Simulation summary

crystal  system  theory  remark  Cl–Cu bond length to the surface [angstrom]  Δz above the uppermost heavy atom of the adsorbate-free surface [angstrom]
clean Cu(100) surface  Cl atom (bonded to 4 Cu of the surface) of reacted HCl (split into Cl (on Cu) and H (on Cu)), coverage 0.99 per nm²  r2SCAN+rVV10  other products may be lower  2.45  1.7